Task: estimate the r2SCAN+rVV10 result for a free-standing (110) film of 8 cation layers cut from α-PbO2-type (Pbcn) GeO2 (indexed on a 4.3 × 5.3 × 4.8 Å cell, bare) (remark: not checked against measurements).
Answer: mean cation Bader charge in cation layer 1 (counted from the surface, mean of both faces) 2.52 e, mean cation Bader charge in cation layer 2 (counted from the surface, mean of both faces) 2.59 e, mean cation Bader charge in cation layer 3 (counted from the surface, mean of both faces) 2.59 e and mean cation Bader charge in cation layer 4 (counted from the surface, mean of both faces) 2.59 e